Simulation summary

compound	functional	remark	ΔE<sub>form</sub> with CH<sub>4</sub>, H<sub>2</sub>O and H<sub>2</sub> gases as the energy reference [eV]
CCCH2CH2CHO adsorbed on Ir(100)	optB88-vdW//rev-vdW-DF2	the same calculation in rev-vdW-DF2 missed its lab check	4.14